We ran TASK on an O vacancy in the interfacial region between an amorphous Al2O3 film and the ZnO(11-20) substrate (0.5 Å deep in ZnO from interface 1, site coordinated by 1 Al and 3 Zn) (remark: one site in one model; shallow levels aren't counted) and found that its equilibrium charge state with EF = E_VBM of ZnO is 2 e and its equilibrium charge state with EF at the conduction band edge of ZnO is 0.00 e.